First-principles data

Task: estimate the Stillinger-Weber (force field) result for HgZn3S2Te2 (R3m) (remark: without LO-TO splitting).
Answer: highest phonon wavenumber at q = 0 (without LO–TO splitting) 438 cm^-1

Task: estimate the r2SCAN+D3(BJ) result for triclinic C₁₆H₁₀ZnN₄O₂ (P1̄) (at 1 GPa) (remark: without LO-TO splitting).
Answer: highest phonon wavenumber at q = 0 (without LO–TO splitting) 3218 cm^-1

Task: estimate the MACE-MPA-0 (machine-learned potential) result for orthorhombic Fe₃CoPt₂Ni₂ (Pmmm) (remark: without LO-TO splitting).
Answer: highest phonon wavenumber at q = 0 (without LO–TO splitting) 227 cm^-1

Q: What does EAM (force field) give for orthorhombic Fe₅PtNi₆ (Immm) (remark: without LO-TO splitting)?
A: The highest phonon wavenumber at q = 0 (without LO–TO splitting) is 301 cm^-1.

Task: estimate the PBEsol result for tetragonal BaMg₂Au₃ (P4/mmm) (remark: without LO-TO splitting).
Answer: highest phonon wavenumber at q = 0 (without LO–TO splitting) 248 cm^-1

Task: estimate the MACE-MPA-0 (machine-learned potential) result for tetragonal NaLiSn₄Cl₁₀ (I422) (remark: without LO-TO splitting).
Answer: highest phonon wavenumber at q = 0 (without LO–TO splitting) 256 cm^-1

Task: estimate the PET-MAD-S 1.6 (machine-learned potential) result for monoclinic Mg₂CdAuZn₄ (Pm) (remark: without LO-TO splitting).
Answer: highest phonon wavenumber at q = 0 (without LO–TO splitting) 247 cm^-1

Task: estimate the r²SCAN result for a sheet of TaSSe (+3% uniaxial strain along a shortest lattice vector, other dimensions held) (remark: without LO-TO splitting).
Answer: highest phonon wavenumber at q = 0 (without LO–TO splitting) 357 cm^-1

Q: What does PET-OMat-S (machine-learned potential) give for tetragonal La₂Co₃RuGe₄ (P4̄m2) (remark: without LO-TO splitting)?
A: The highest phonon wavenumber at q = 0 (without LO–TO splitting) is 294 cm^-1.

Q: What does LDA give for tetragonal YCo₂Sb₂ (I4/mmm) (remark: without LO-TO splitting)?
A: The highest phonon wavenumber at q = 0 (without LO–TO splitting) is 277 cm^-1.

Q: What does SevenNet-0 (machine-learned potential) give for tetragonal Eu₃ScPt₄ (P4/mmm) (remark: without LO-TO splitting)?
A: The highest phonon wavenumber at q = 0 (without LO–TO splitting) is 185 cm^-1.

Task: estimate the SevenNet-0 (machine-learned potential) result for In2AsBi (I-42d) (remark: without LO-TO splitting).
Answer: highest phonon wavenumber at q = 0 (without LO–TO splitting) 189 cm^-1

Task: estimate the MACE-MPA-0 (machine-learned potential) result for rhombohedral VGaO₂ (R3̄m) (remark: doubtful: it relaxed to a cell whose proportions differ from the given one's by over 8%; without LO-TO splitting).
Answer: highest phonon wavenumber at q = 0 (without LO–TO splitting) 481 cm^-1

Task: estimate the MACE-MPA-0 (machine-learned potential) result for CrTi2ZrN4 (R3m) (remark: without LO-TO splitting).
Answer: highest phonon wavenumber at q = 0 (without LO–TO splitting) 528 cm^-1

Q: What does MACE-MPA-0 (machine-learned potential) give for orthorhombic V₆MoFe (Cmmm) (remark: without LO-TO splitting)?
A: The highest phonon wavenumber at q = 0 (without LO–TO splitting) is 289 cm^-1.

Task: estimate the PBEsol result for trigonal ScInAl₂O₆ (P3̄m1) (remark: without LO-TO splitting).
Answer: highest phonon wavenumber at q = 0 (without LO–TO splitting) 774 cm^-1

Q: What does SevenNet-0 (machine-learned potential) give for orthorhombic Sc₄Se (Cmce) (remark: without LO-TO splitting)?
A: The highest phonon wavenumber at q = 0 (without LO–TO splitting) is 254 cm^-1.

Task: estimate the PBEsol result for tetragonal Ca₂Rh (I4/mmm) (remark: without LO-TO splitting).
Answer: highest phonon wavenumber at q = 0 (without LO–TO splitting) 224 cm^-1

Task: estimate the PET-OMat-S (machine-learned potential) result for Mn6FeAlO2 (Fm-3m) (remark: without LO-TO splitting).
Answer: highest phonon wavenumber at q = 0 (without LO–TO splitting) 366 cm^-1

Task: estimate the PET-OMAD-S (machine-learned potential) result for tetragonal BeHgPbSe₄ (I4̄) (remark: without LO-TO splitting).
Answer: highest phonon wavenumber at q = 0 (without LO–TO splitting) 493 cm^-1

Task: estimate the SevenNet-l3i5+D3(BJ) (machine-learned potential) result for monoclinic NaCuH₂S₂ (Pm) (remark: without LO-TO splitting).
Answer: highest phonon wavenumber at q = 0 (without LO–TO splitting) 2576 cm^-1

Q: What does rVV10 give for rhombohedral C₄Cl₃CoO₄Ge (R3) (at 1 GPa) (remark: without LO-TO splitting)?
A: The highest phonon wavenumber at q = 0 (without LO–TO splitting) is 2088 cm^-1.

Task: estimate the PBEsol result for TaRu2Al5 (I4/mmm) (remark: without LO-TO splitting).
Answer: highest phonon wavenumber at q = 0 (without LO–TO splitting) 387 cm^-1

Q: What does rVV10 give for C10H2CuF12O4 (P-1) (at 2 GPa) (remark: without LO-TO splitting)?
A: The highest phonon wavenumber at q = 0 (without LO–TO splitting) is 3216 cm^-1.